BaSc$_{2}$La (P4/mmm, No. 123) by DFT-HSE06 -> theoretical VBM–CBM gap 0.00 eV
SnZrCl$_{6}$ (R-3, No. 148) by DFT (LDA) (remark: without LO-TO splitting) -> ω$_{max}$(Γ) 328 cm^-1